Simulation summary

reactant complex of the gas-phase reaction Hf(CH3O)(MeCp)2(CH3) + Si(O)(OSiH3)2 → Hf(OSi(CH3)(OSiH3)2)(CH3O)(MeCp)2, singlet; second reactant: a molecular model of a silanone, which is an Si=O; surface modeled: silica | ωB97X-D3(BJ) | scissile Hf–C bond distance 2.50 Å | Hf-C MBO (bond broken on reaction) 0.60 | d(Hf–O) for the bond formed by the reaction 4.47 Å | Mayer bond order (MBO) of the Hf–O bond created during the reaction 0.00 | d(Si–C) for the bond formed by the reaction 1.93 Å | Mayer bond order (MBO) of the Si–C bond created during the reaction 0.87